Simulation summary

Calculations on the (101) face of hafnium cobalt silicide HfCoSi in Pnma (Hf2Si-terminated, with Co beneath) with r2SCAN yield a mean of the two principal surface stresses (tension positive) of 0.9 N/m. Calculations on the (10-10) face of Pd-Pt-Cu compound PdPt3Cu2 in P-3m1 (PtCu-terminated, with PdPt beneath) with r2SCAN yield a mean of the two principal surface stresses (tension positive) of 1.6 N/m. Calculations on a silicon antisite on the sulfur site in La3AgSiS7 in P6_3 (6c position, (x, y, z) = (0.09, 0.26, 0.52), growth chemical potentials minimizing the defect's E_form) with r2SCAN with HSE06 band edges (remark: further charges may be stable) yield an E_form (E_F at midgap) of 2.99 eV. Calculations on a neutral arsenic monovacancy in CdAl4As4S in R3m (under As-rich growth conditions, 3a site at x = 0, y = 0, z = 0.95) with r2SCAN (remark: ends as Cd on As's site beside a vacancy of Cd) yield an unrelaxed E_form of 4.81 eV and a change in total magnetization of 1 μB.